Computed values

## Pd₂WTiSi₄ [No. 123], Cd at the Pd position (14-fold site), 1/8 substitution
DFT-PBEsol results
density of states within about 0.4 eV of the Fermi level: 0.458 states/eV per atom

## Sn3SiGe4 [P-43m]
r2SCAN+rVV10 results
density of states within about 0.4 eV of the Fermi level: 0.026 states/eV per atom

## fcc platinum
DFT-r2SCAN results
remark: doubtful
density of states within about 0.4 eV of the Fermi level: 1.475 states/eV per atom

## TaWSe4 [P-6m2], P substituting for Se (next to 3 W), under +0.5% of biaxial strain in the (0001) plane, 1 in 16
PBE+D3(BJ) results
remark: doubtful
density of states within about 0.4 eV of the Fermi level: 0.448 states/eV per atom

## Cu₅Lu [No. 119], neutral Lu-site vacancy, -2% biaxial strain in the (001) plane, 24-atom supercell
DFT-PBEsol results
density of states within about 0.4 eV of the Fermi level: 0.434 states/eV per atom

## magnesium tin nitride [No. 187]
DFT (LDA) results
remark: doubtful
density of states within about 0.4 eV of the Fermi level: 0.068 states/eV per atom

## CuRh2Se4 [I41/amd], I substituting for Se, 1 in 16
DFT-r2SCAN results
density of states within about 0.4 eV of the Fermi level: 0.421 states/eV per atom

## PtVS₄ [No. 164]
rev-vdW-DF2 results
density of states within about 0.4 eV of the Fermi level: 0.466 states/eV per atom
spin polarisation near the Fermi level: 61.03 %
largest spin moment on one atom: 1.118 μB

## Ti₂CN [No. 166], O at the C position, 25% O substitution
DFT-PBE results
density of states within about 0.4 eV of the Fermi level: 0.355 states/eV per atom

## Al₂NiLi [No. 225], neutral Li-site vacancy, 32-atom simulation cell
DFT-PBE results
density of states within about 0.4 eV of the Fermi level: 0.274 states/eV per atom

## CaNa₄CS [No. 187]
DFT (LDA) results
density of states within about 0.4 eV of the Fermi level: 0.123 states/eV per atom

## VTi₄HfN₆ [No. 156]
DFT-PBEsol results
density of states within about 0.4 eV of the Fermi level: 0.476 states/eV per atom

## Hf₃Ge₂ [No. 127], As at the Ge position, 1/12 substitution
DFT-PBE results
density of states within about 0.4 eV of the Fermi level: 0.604 states/eV per atom

## α-molybdenum monoboride (110), 6.5 Å thick film
DFT-PBEsol results
density of states within about 0.4 eV of the Fermi level: 0.490 states/eV per atom

## hafnium ditelluride [No. 164]
PBE+D3(BJ) results
density of states within about 0.4 eV of the Fermi level: 0.273 states/eV per atom

## In6N5P [P3m1]
DFT-PBE results
density of states within about 0.4 eV of the Fermi level: 0.066 states/eV per atom